Computed values

Within r²SCAN + Boltzmann transport, thin SiO2 layer, melted and quenched, on top of an fcc-Ir(100) surface (38×10¹⁸ atoms/m² layer, arithmetic mean of 2 samples, lateral supercell area 118 Å²) (remark: this method missed its lab check; a learned potential made the layer) is found to have a surface diffuseness 1 − p (0 = fully specular) of 0.730 and a surface-scattering contribution to the resistivity–thickness product per surface, thick-film limit of 5.41 μΩ cm nm.
bcc Mo(100) with one adsorbed C atom per cell (159 Å² surface cell) was studied in LAK + Boltzmann transport (remark: the same calculation in r2SCAN missed its lab check; the bare face reconstructs in this cell), where its surface diffuseness 1 − p (0 = fully specular) equals 0.738, its surface-scattering contribution to the resistivity–thickness product per surface, thick-film limit equals 9.93 μΩ cm nm, its σ_diff per defect equals 16.7 Å² and its increase in ρt over the clean surface, normalized to 1 defect per nm² equals 2.24 μΩ cm nm.
Within LAK + Boltzmann transport, Si adatom on CsCl-type RhAl(110), one per surface cell (lateral cell area of 100 Å²) (remark: the same calculation in r2SCAN missed its lab check on pure metals; a wider cell would probably scatter more) is found to have a surface diffuseness 1 − p (0 = fully specular) of 0.253, a direction-averaged (ρ − ρ_bulk)·d per surface of a thick film of 7.40 μΩ cm nm, a (ρ_film − ρ0)·t/2 for a thick film with two identical surfaces, j ∥ [001] of 7.63 μΩ cm nm, a (ρ_film − ρ0)·t/2 for a thick film with two identical surfaces, j ∥ [1-10] of 7.37 μΩ cm nm, a σ_diff per defect of 15.4 Å² and an increase in ρt over the clean surface, normalized to 1 defect per nm² of 4.50 μΩ cm nm.
CsCl-type OsSi(110) with a flat, clean surface (primitive surface cell) was studied in LAK + Boltzmann transport (remark: the same calculation in r2SCAN missed its lab check on pure metals; may not be converged), where its surface diffuseness 1 − p (0 = fully specular) equals 0.579, its direction-averaged (ρ − ρ_bulk)·d per surface of a thick film equals 18.48 μΩ cm nm, its (ρ_film − ρ0)·t/2 for a thick film with two identical surfaces, j ∥ [001] equals 7.13 μΩ cm nm, its (ρ_film − ρ0)·t/2 for a thick film with two identical surfaces, j ∥ [1-10] equals 29.83 μΩ cm nm, its diffuse scattering fraction 1 - p before relaxation (0 for specular scattering) equals 0.585 and its excess resistivity × film thickness per surface, thick-film limit, assuming completely diffuse surface scattering equals 31.90 μΩ cm nm.
Within LAK + Boltzmann transport, niobium-terminated (10-10) surface of C40 NbSi2, flat and clean (slab cut with (Si) as the second layer, 0.66 Å beneath the top one, primitive surface mesh) (remark: the same calculation in r2SCAN missed its lab check on pure metals) is found to have a surface diffuseness 1 − p (0 = fully specular) of 0.379, a direction-averaged (ρ − ρ_bulk)·d per surface of a thick film of 12.19 μΩ cm nm, a (ρ_film − ρ0)·t/2 for a thick film with two identical surfaces, j ∥ [1-210] of 11.97 μΩ cm nm, a (ρ_film − ρ0)·t/2 for a thick film with two identical surfaces, j ∥ [0001] of 12.41 μΩ cm nm, a diffuse scattering fraction 1 - p before relaxation (0 for specular scattering) of 0.421 and an excess resistivity × film thickness per surface, thick-film limit, assuming completely diffuse surface scattering of 32.14 μΩ cm nm.
Within LAK + Boltzmann transport, Al-terminated CsCl-type NiAl(100) with 3.8 Cl atoms per nm², deposited at random and annealed (2 structures sampled and averaged, surface repeat unit of 131 Å²) (remark: the same calculation in r2SCAN missed its lab check on pure metals) is found to have a surface diffuseness 1 − p (0 = fully specular) of 0.302 and a surface-scattering contribution to the resistivity–thickness product per surface, thick-film limit of 3.40 μΩ cm nm.
Within PBEsol + Boltzmann transport, hcp Ru(11-20) with a thin melt-quenched Al2O3 overlayer (50×10¹⁸ atoms/m² layer, arithmetic mean of 2 samples, lateral supercell area 80 Å²) (remark: the same calculation in r2SCAN missed its lab check; a learned potential made the layer) is found to have a surface diffuseness 1 − p (0 = fully specular) of 0.806, a direction-averaged (ρ − ρ_bulk)·d per surface of a thick film of 6.23 μΩ cm nm, a (ρ_film − ρ0)·t/2 for a thick film with two identical surfaces, j ∥ [0001] of 3.47 μΩ cm nm and a (ρ_film − ρ0)·t/2 for a thick film with two identical surfaces, j ∥ [1-100] of 8.99 μΩ cm nm.
Within r²SCAN + Boltzmann transport, Pnma Rh2Si(010) under a thin melt-quenched SiO2 layer (37×10¹⁸ atoms/m² layer, arithmetic mean of 2 samples, lateral supercell area 80 Å²) (remark: this method missed its lab check on pure metals; a learned potential made the layer; a wider cell would probably scatter more) is found to have a surface diffuseness 1 − p (0 = fully specular) of 0.659, a direction-averaged (ρ − ρ_bulk)·d per surface of a thick film of 15.49 μΩ cm nm, a (ρ_film − ρ0)·t/2 for a thick film with two identical surfaces, j ∥ [100] of 20.54 μΩ cm nm and a (ρ_film − ρ0)·t/2 for a thick film with two identical surfaces, j ∥ [001] of 10.44 μΩ cm nm.
Within LAK + Boltzmann transport, Ta adatom on CsCl-type RuAl(110), one per surface cell (lateral cell area of 101 Å²) (remark: the same calculation in r2SCAN missed its lab check on pure metals) is found to have a surface diffuseness 1 − p (0 = fully specular) of 0.626, a direction-averaged (ρ − ρ_bulk)·d per surface of a thick film of 6.85 μΩ cm nm, a (ρ_film − ρ0)·t/2 for a thick film with two identical surfaces, j ∥ [001] of 2.26 μΩ cm nm, a (ρ_film − ρ0)·t/2 for a thick film with two identical surfaces, j ∥ [1-10] of 11.45 μΩ cm nm, a σ_diff per defect of 21.9 Å² and an increase in ρt over the clean surface, normalized to 1 defect per nm² of 2.40 μΩ cm nm.
fcc Cu(111) with an ordered adlayer of one O atom per primitive surface cell (primitive surface cell) was studied in LAK + Boltzmann transport (remark: the same calculation in r2SCAN missed its lab check; the layer's order was imposed; the layer has no moiré or disorder to scatter from), where its surface diffuseness 1 − p (0 = fully specular) equals 0.203 and its surface-scattering contribution to the resistivity–thickness product per surface, thick-film limit equals 2.38 μΩ cm nm.
Within r²SCAN + Boltzmann transport, Si-terminated fluorite NiSi2(111) under a thin melt-quenched SiO2 layer (layer of 40 atoms per nm², mean of 2 samples, cut with its top layer 0.78 Å above the next (Ni) layer, 151 Å² surface cell) (remark: this method missed its lab check on pure metals; a learned potential made the layer) is found to have a surface diffuseness 1 − p (0 = fully specular) of 0.707 and a surface-scattering contribution to the resistivity–thickness product per surface, thick-film limit of 21.44 μΩ cm nm.
hydrogen adsorption system on fcc iridium (100) with one adsorbed atom per cell (lateral cell area of 118 Å²) was studied in LAK + Boltzmann transport (remark: the same calculation in r2SCAN missed its lab check), where its surface diffuseness 1 − p (0 = fully specular) equals 0.316, its surface-scattering contribution to the resistivity–thickness product per surface, thick-film limit equals 2.37 μΩ cm nm, its σ_diff per defect equals 5.9 Å² and its increase in ρt over the clean surface, normalized to 1 defect per nm² equals 0.44 μΩ cm nm.
P21/m AuAl(010) under a thin melt-quenched TiN layer (layer of 44 atoms per nm², mean of 2 samples, 160 Å² surface cell, cell with β = 92°) was studied in r²SCAN + Boltzmann transport (remark: this method missed its lab check on pure metals; a learned potential made the layer; so thin a layer can crystallize, which makes the result depend on the cell; a wider cell would probably scatter more), where its surface diffuseness 1 − p (0 = fully specular) equals 0.670, its direction-averaged (ρ − ρ_bulk)·d per surface of a thick film equals 13.71 μΩ cm nm, its (ρ_film − ρ0)·t/2 for a thick film with two identical surfaces, j ∥ [100] equals 17.21 μΩ cm nm and its added resistivity times thickness per surface of a thick film (current perpendicular to [100]) equals 10.24 μΩ cm nm.
I4/mmm Pt2Si(112) with one adsorbed O atom per cell (lateral cell area of 137 Å²) was studied in LAK + Boltzmann transport (remark: the same calculation in r2SCAN missed its lab check on pure metals), where its surface diffuseness 1 − p (0 = fully specular) equals 0.814, its direction-averaged (ρ − ρ_bulk)·d per surface of a thick film equals 24.40 μΩ cm nm, its (ρ_film − ρ0)·t/2 for a thick film with two identical surfaces, j ∥ [11-1] equals 20.13 μΩ cm nm, its (ρ_film − ρ0)·t/2 for a thick film with two identical surfaces, j ∥ [1-10] equals 28.65 μΩ cm nm, its σ_diff per defect equals 1.9 Å² and its increase in ρt over the clean surface, normalized to 1 defect per nm² equals 0.56 μΩ cm nm.
Within LAK + Boltzmann transport, Al-terminated C2/m CuAl(001) with 8.2 O atoms per nm², deposited at random and annealed (mean of 2 samples, cut with its top layer 0.22 Å above the next (Al) layer, termination variant 1, 146 Å² surface cell, cell with β = 125°) (remark: the same calculation in r2SCAN missed its lab check on pure metals; the bare face reconstructs in this cell) is found to have a surface diffuseness 1 − p (0 = fully specular) of 0.817, a direction-averaged (ρ − ρ_bulk)·d per surface of a thick film of 19.21 μΩ cm nm, a (ρ_film − ρ0)·t/2 for a thick film with two identical surfaces, j ∥ [010] of 15.63 μΩ cm nm and a (ρ_film − ρ0)·t/2 for a thick film with two identical surfaces, j ∥ [100] of 22.79 μΩ cm nm.
flat, uncovered fcc-Rh(110) surface without adsorbates (lateral cell area of 123 Å²) was studied in r²SCAN + Boltzmann transport (remark: this method missed its lab check), where its surface diffuseness 1 − p (0 = fully specular) equals 0.507, its direction-averaged (ρ − ρ_bulk)·d per surface of a thick film equals 3.03 μΩ cm nm, its (ρ_film − ρ0)·t/2 for a thick film with two identical surfaces, j ∥ [1-10] equals 2.31 μΩ cm nm, its (ρ_film − ρ0)·t/2 for a thick film with two identical surfaces, j ∥ [001] equals 3.75 μΩ cm nm, its diffuse scattering fraction 1 - p before relaxation (0 for specular scattering) equals 0.582 and its excess resistivity × film thickness per surface, thick-film limit, assuming completely diffuse surface scattering equals 5.97 μΩ cm nm.
Si-terminated MnP-type RhSi(100) with a flat, clean surface (cut with its top layer 1.01 Å above the next (Rh) layer, primitive surface cell) was studied in PBEsol + Boltzmann transport (remark: the same calculation in r2SCAN missed its lab check on pure metals), where its surface diffuseness 1 − p (0 = fully specular) equals 0.164, its direction-averaged (ρ − ρ_bulk)·d per surface of a thick film equals 4.10 μΩ cm nm, its (ρ_film − ρ0)·t/2 for a thick film with two identical surfaces, j ∥ [010] equals 1.41 μΩ cm nm, its (ρ_film − ρ0)·t/2 for a thick film with two identical surfaces, j ∥ [001] equals 6.79 μΩ cm nm, its diffuse scattering fraction 1 - p before relaxation (0 for specular scattering) equals 0.117 and its excess resistivity × film thickness per surface, thick-film limit, assuming completely diffuse surface scattering equals 24.96 μΩ cm nm.
Within LAK + Boltzmann transport, fcc Al(111) under a monolayer of hexagonal BN (111 Å² surface cell) (remark: the same calculation in r2SCAN missed its lab check) is found to have a surface diffuseness 1 − p (0 = fully specular) of 0.478 and a surface-scattering contribution to the resistivity–thickness product per surface, thick-film limit of 4.62 μΩ cm nm.
Cu-terminated θ-CuAl2(211) with a flat, clean surface (slab cut with (Al) as the second layer, 0.21 Å beneath the top one, primitive surface mesh) was studied in PBEsol + Boltzmann transport (remark: the same calculation in r2SCAN missed its lab check on pure metals), where its surface diffuseness 1 − p (0 = fully specular) equals 0.851, its direction-averaged (ρ − ρ_bulk)·d per surface of a thick film equals 12.02 μΩ cm nm, its (ρ_film − ρ0)·t/2 for a thick film with two identical surfaces, j ∥ [1-1-1] equals 11.91 μΩ cm nm, its added resistivity times thickness per surface of a thick film (current perpendicular to [1-1-1]) equals 12.12 μΩ cm nm, its diffuse scattering fraction 1 - p before relaxation (0 for specular scattering) equals 0.804 and its excess resistivity × film thickness per surface, thick-film limit, assuming completely diffuse surface scattering equals 14.13 μΩ cm nm.
Within r²SCAN + Boltzmann transport, hcp Ru(11-20) with one surface Ru vacancy per cell (lateral cell area of 80 Å²) (remark: this method missed its lab check) is found to have a surface diffuseness 1 − p (0 = fully specular) of 0.816, a direction-averaged (ρ − ρ_bulk)·d per surface of a thick film of 6.28 μΩ cm nm, a (ρ_film − ρ0)·t/2 for a thick film with two identical surfaces, j ∥ [0001] of 3.63 μΩ cm nm, a (ρ_film − ρ0)·t/2 for a thick film with two identical surfaces, j ∥ [1-100] of 8.94 μΩ cm nm, a σ_diff per defect of 15.0 Å² and an increase in ρt over the clean surface, normalized to 1 defect per nm² of 1.16 μΩ cm nm.
bcc Mo(100) under a graphene monolayer (lateral cell area of 159 Å²) was studied in r²SCAN + Boltzmann transport (remark: this method missed its lab check; the bare face reconstructs in this cell), where its surface diffuseness 1 − p (0 = fully specular) equals 0.737 and its surface-scattering contribution to the resistivity–thickness product per surface, thick-film limit equals 9.43 μΩ cm nm.
Within LAK + Boltzmann transport, D022 Al3Ti(112) under a thin melt-quenched SiO2 layer (38×10¹⁸ atoms/m² layer, arithmetic mean of 2 samples, lateral supercell area 110 Å²) (remark: the same calculation in r2SCAN missed its lab check on pure metals; a learned potential made the layer) is found to have a surface diffuseness 1 − p (0 = fully specular) of 0.915, a direction-averaged (ρ − ρ_bulk)·d per surface of a thick film of 23.11 μΩ cm nm, a (ρ_film − ρ0)·t/2 for a thick film with two identical surfaces, j ∥ [11-1] of 27.67 μΩ cm nm and a (ρ_film − ρ0)·t/2 for a thick film with two identical surfaces, j ∥ [1-10] of 18.56 μΩ cm nm.
Al-terminated C2/m CuAl(001) under a thin melt-quenched SiO2 layer (layer of 39 atoms per nm², mean of 2 samples, cut with its top layer 0.22 Å above the next (Al) layer, termination variant 1, 146 Å² surface cell, cell with β = 125°) was studied in PBEsol + Boltzmann transport (remark: the same calculation in r2SCAN missed its lab check on pure metals; a learned potential made the layer; the bare face reconstructs in this cell), where its surface diffuseness 1 − p (0 = fully specular) equals 0.819, its direction-averaged (ρ − ρ_bulk)·d per surface of a thick film equals 18.99 μΩ cm nm, its (ρ_film − ρ0)·t/2 for a thick film with two identical surfaces, j ∥ [010] equals 15.45 μΩ cm nm and its (ρ_film − ρ0)·t/2 for a thick film with two identical surfaces, j ∥ [100] equals 22.53 μΩ cm nm.
Within LAK + Boltzmann transport, Al-terminated CsCl-type NiAl(100) under a thin melt-quenched SiC layer (44×10¹⁸ atoms/m² layer, arithmetic mean of 2 samples, lateral supercell area 131 Å²) (remark: the same calculation in r2SCAN missed its lab check on pure metals; a learned potential made the layer) is found to have a surface diffuseness 1 − p (0 = fully specular) of 0.711 and a surface-scattering contribution to the resistivity–thickness product per surface, thick-film limit of 8.02 μΩ cm nm.
Mo/Si-terminated A15 Mo3Si(100) with a flat, clean surface (lateral cell area of 95 Å²) was studied in r²SCAN + Boltzmann transport (remark: this method missed its lab check on pure metals), where its surface diffuseness 1 − p (0 = fully specular) equals 0.107, its direction-averaged (ρ − ρ_bulk)·d per surface of a thick film equals 2.14 μΩ cm nm, its surface-scattering resistivity × thickness per surface of a thick film, for transport along the more conductive of two perpendicular surface axes equals 1.82 μΩ cm nm, its surface-scattering resistivity contribution times thickness, per surface of a thick film, with current along the more resistive of two perpendicular in-plane directions equals 2.46 μΩ cm nm, its diffuse scattering fraction 1 - p before relaxation (0 for specular scattering) equals 0.123 and its excess resistivity × film thickness per surface, thick-film limit, assuming completely diffuse surface scattering equals 19.95 μΩ cm nm.
Within LAK + Boltzmann transport, fcc Al(111) under a thin melt-quenched TaN layer (layer of 43 atoms per nm², mean of 2 samples, 111 Å² surface cell) (remark: the same calculation in r2SCAN missed its lab check; a learned potential made the layer) is found to have a surface diffuseness 1 − p (0 = fully specular) of 0.942 and a surface-scattering contribution to the resistivity–thickness product per surface, thick-film limit of 9.10 μΩ cm nm.
Within PBEsol + Boltzmann transport, C54 TiSi2(001) with one adsorbed F atom per cell (157 Å² surface cell, with a the shortest axis and c the longest) (remark: the same calculation in r2SCAN missed its lab check on pure metals; the bare face reconstructs in this cell) is found to have a surface diffuseness 1 − p (0 = fully specular) of 0.443, a direction-averaged (ρ − ρ_bulk)·d per surface of a thick film of 7.30 μΩ cm nm, a (ρ_film − ρ0)·t/2 for a thick film with two identical surfaces, j ∥ [100] of 7.31 μΩ cm nm, a (ρ_film − ρ0)·t/2 for a thick film with two identical surfaces, j ∥ [010] of 7.29 μΩ cm nm, a σ_diff per defect of 30.9 Å² and an increase in ρt over the clean surface, normalized to 1 defect per nm² of 5.10 μΩ cm nm.
bcc W(100) roughened by a half-monolayer strip of its own atoms between two straight steps (steps about 12.7 Å apart, 80 Å² surface cell) was studied in PBEsol + Boltzmann transport (remark: the same calculation in r2SCAN missed its lab check; the bare face reconstructs in this cell), where its surface diffuseness 1 − p (0 = fully specular) equals 0.749, its direction-averaged (ρ − ρ_bulk)·d per surface of a thick film equals 12.96 μΩ cm nm, its product of film thickness and extra resistivity from each surface of a thick film, in the [001] direction along the step edges equals 12.72 μΩ cm nm and its excess resistivity–thickness product per surface in the thick-film limit, with current along [010] normal to the step edges equals 13.20 μΩ cm nm.
Within PBEsol with spin–orbit coupling + Boltzmann transport, bare, step-free MnP-type IrSi(101) surface with Ir as the terminating layer (slab cut with (Si) as the second layer, 0.21 Å beneath the top one, primitive surface mesh) (remark: the same calculation in r2SCAN missed its lab check on pure metals) is found to have a surface diffuseness 1 − p (0 = fully specular) of 0.598, a direction-averaged (ρ − ρ_bulk)·d per surface of a thick film of 20.48 μΩ cm nm, a (ρ_film − ρ0)·t/2 for a thick film with two identical surfaces, j ∥ [010] of 0.74 μΩ cm nm, a (ρ_film − ρ0)·t/2 for a thick film with two identical surfaces, j ∥ [10-1] of 40.40 μΩ cm nm, a diffuse scattering fraction 1 - p before relaxation (0 for specular scattering) of 0.544 and an excess resistivity × film thickness per surface, thick-film limit, assuming completely diffuse surface scattering of 34.22 μΩ cm nm.
C11b MoSi2(110) roughened by a half-monolayer strip of its own atoms between two straight steps (steps about 11.8 Å apart, 106 Å² surface cell) was studied in PBEsol + Boltzmann transport (remark: the same calculation in r2SCAN missed its lab check on pure metals), where its surface diffuseness 1 − p (0 = fully specular) equals 0.224, its direction-averaged (ρ − ρ_bulk)·d per surface of a thick film equals 18.10 μΩ cm nm, its product of film thickness and extra resistivity from each surface of a thick film, in the [1-1-1] direction along the step edges equals 10.54 μΩ cm nm and its added resistivity times thickness per surface of a thick film (current perpendicular to [1-1-1], across the steps) equals 25.47 μΩ cm nm.
Within LAK + Boltzmann transport, fcc Al(111) dosed at random with O to 3.6 atoms/nm² and then annealed (2 structures sampled and averaged, surface repeat unit of 111 Å²) (remark: the same calculation in r2SCAN missed its lab check; the samples are probably one ordered structure) is found to have a surface diffuseness 1 − p (0 = fully specular) of 0.881 and a surface-scattering contribution to the resistivity–thickness product per surface, thick-film limit of 8.52 μΩ cm nm.
Within LAK + Boltzmann transport, S adatom on MnP-type NiSi(010), one per surface cell (lateral cell area of 114 Å²) (remark: the same calculation in r2SCAN missed its lab check on pure metals) is found to have a surface diffuseness 1 − p (0 = fully specular) of 0.653, a direction-averaged (ρ − ρ_bulk)·d per surface of a thick film of 14.20 μΩ cm nm, a (ρ_film − ρ0)·t/2 for a thick film with two identical surfaces, j ∥ [100] of 10.66 μΩ cm nm, a (ρ_film − ρ0)·t/2 for a thick film with two identical surfaces, j ∥ [001] of 17.74 μΩ cm nm, a σ_diff per defect of 28.9 Å² and an increase in ρt over the clean surface, normalized to 1 defect per nm² of 6.28 μΩ cm nm.